Computed values

a single Ag adatom at an A step (with a square microfacet) of Zn(0001) was studied in r2SCAN+rVV10, where its closest Zn contact distance at the base of the step equals 2.60 Å, its Bader partial charge at the base of the step equals -0.18 e and its absolute Hirshfeld spin moment at the foot of the step equals 0.00 μB.